We ran ωB97X-D3(BJ) on gaseous ZnCl2(thf)⁻ (doublet, anion of: dichloro(tetrahydrofuran)zinc) and found that its zero-point energy is 3.294 eV.
When gaseous Pd(CO)4⁺ (doublet, cation of: tetracarbonylpalladium) is calculated with ωB97X-D3(BJ), the zero-point energy is 0.782 eV.
When gaseous ZnH(NH2)⁻ (doublet, anion of: amidohydridozinc) is calculated with ωB97X-D3(BJ) (remark: more diffuse functions might bind the anion more; the ion is at best metastable), the zero-point energy is 0.773 eV, the lowest harmonic wavenumber is 235 cm-1 and the highest harmonic wavenumber is 3625 cm-1.
We ran ωB97X-D3(BJ) on gaseous Co(SiCl3)⁻ (quartet, anion of: (trichlorosilyl)cobalt) (remark: a ground state's spin is unsure) and found that its zero-point energy is 0.138 eV, its lowest harmonic wavenumber is 67 cm-1 and its highest harmonic wavenumber is 472 cm-1.
We ran ωB97X-D3(BJ) on gaseous POI2⁺ (singlet, cation of: diiodooxophosphorus) and found that its zero-point energy is 0.176 eV.
We ran ωB97X-D3(BJ) on gaseous HCO⁻ (singlet, anion of: formyl radical) and found that its zero-point energy is 0.285 eV.
When gaseous AgH (name: silver monohydride) is calculated with ωB97X-D3(BJ), the zero-point energy is 0.110 eV and the harmonic wavenumber is 1778 cm-1.
When gaseous Mo(O2CH)2 (name: bis(formato)molybdenum) is calculated with ωB97X-D3(BJ), the zero-point energy is 1.307 eV.
When gaseous ZrF3(NH2) (name: amidotrifluorozirconium) is calculated with ωB97X-D3(BJ), the zero-point energy is 0.825 eV, the lowest harmonic wavenumber is 19 cm-1 and the highest harmonic wavenumber is 3656 cm-1.
When gaseous C2H5Cl⁺ (doublet, cation of: chloroethane) is calculated with ωB97X-D3(BJ), the zero-point energy is 1.754 eV, the lowest harmonic wavenumber is 206 cm-1 and the highest harmonic wavenumber is 3232 cm-1.
We ran ωB97X-D3(BJ) on gaseous TiH4⁺ (doublet, rearranged, cation of: titanium tetrahydride) and found that its zero-point energy is 0.780 eV, its lowest harmonic wavenumber is 470 cm-1 and its highest harmonic wavenumber is 3352 cm-1.
We ran ωB97X-D3(BJ) on gaseous AlHBr⁺ (singlet, cation of: bromohydridoaluminium) and found that its zero-point energy is 0.213 eV.